First-principles data

Calculations on an O atom (bonded to 1 In, 1 Ga and 1 Zn; 1.78 Å from the defect) at interstitial H (charge +1; as a hydroxyl; nearest metals Zn at 2.3 Å, Ga at 2.4 Å, Zn at 2.8 Å, In at 3.0 Å and Ga at 3.1 Å) in InGaZnO₄ (amorphous) with r²SCAN (remark: not checked against measurements; a learned potential made the glass; the structure isn't a minimum in HSE06; includes a lasting rearrangement of the glass; without the cell's charged background, about 0.2 eV higher per unit of positive charge; with the core hole its sign may differ) yield an initial-state O 1s binding-energy shift (relative to its element's mean in the defect-free film) of 0.36 eV and an initial-state O 1s binding-energy shift (relative to the same atom without the defect) of 0.34 eV.